{"compound": "Hf4InPb2N2", "space_group": "P63/mmc, no. 194", "method": "r²SCAN", "average volume per atom [Å³/atom]": 19.4}
{"compound": "In17RuWMo2O36", "space_group": "P1", "method": "r²SCAN", "maximum local magnetic moment [Bohr magnetons]": 2.12, "saturation magnetic polarisation J_s [T]": 0.08}